NaSnP (P63mc), neutral P interstitial, 24-atom cell / DFT (LDA) (remark: doubtful) / net spin moment of the cell 0.423 μB / largest spin moment on one atom 0.080 μB
MgNiO2 (R-3m), (10-10) surface, 3.5 Å film / DFT-PBE / ionization potential 4.9 eV
MoTeSe (C2/m), freestanding sheet, 1 layer thick / DFT (LDA) / formation energy -0.4 eV per atom
TiMo (Cmmm), (010) surface, 18.4 Å film / EAM (force field) / surface energy 1.8 J/m²